DFT results

1. BaAg2HfSeS3 (P1): PET-OMat-S+D3(BJ) (machine-learned potential) heat of formation -1.15 eV atom⁻¹
2. RbAg2H2F (I4/mmm): r²SCAN heat of formation -0.48 eV atom⁻¹
3. BaZn2Ge2 (I4/mmm): LDA heat of formation -0.44 eV atom⁻¹
4. ordered Mg0.5Cd0.5SnP2 (I-4): LDA heat of formation -0.20 eV atom⁻¹